Simulation summary

Fe(C$_4$H$_4$N$_8$)(SCN)$_2$·2H$_2$O (P$\bar{1}$, #2) by r2SCAN with spin–orbit coupling (remark: The undoped crystal's own electrons and holes change the coefficient by 10 μV/K or more up to 10¹⁹ per cm³ at 600 K and up to 10²⁰ at 900 K, and the second set's often at heavier doping and lower temperature too. Those values, of which some even have their sign reversed, hang on the gap, and on giving electrons and holes the same relaxation time. r2SCAN usually makes a gap too narrow. HSE06 gives these bands a gap of 1.83 eV; The holes are so heavy that they may hop rather than move in bands, which the calculation assumes) => undoped conductivity over relaxation time (600 K) 0.012 ×10¹⁸ per Ω m s, undoped conductivity over relaxation time (900 K) 0.12 ×10¹⁸ per Ω m s